Computed values

According to DFT (r2SCAN), Ca4CoO5 (P3m1) has a density of 3.72 g/cm³ and a cohesive energy of 5.48 eV/atom.
At the DFT (r2SCAN) level, VTe2 (C2/m, #12) shows a density of 6.11 g/cm³, an energy above competing phases of 95 meV/atom, a cohesive energy of 3.52 eV/atom and a states at Fermi level of 0.37 per eV per atom.
According to DFT (r2SCAN), Sn2MgF6 (P21/c, #14) has a density of 3.97 g/cm³, an energy above competing phases of 21 meV/atom and a cohesive energy of 4.36 eV/atom.
According to DFT (r2SCAN), Yb2NiH6 (I4/mmm) has a density of 8.30 g/cm³, a cohesive energy of 3.06 eV/atom and a states at Fermi level of 0.19 per eV per atom.